Computed values

DFT-r2SCAN predicts that Hf2GeSiTe8 [Pmmm] has a formation energy of -0.26 eV/atom.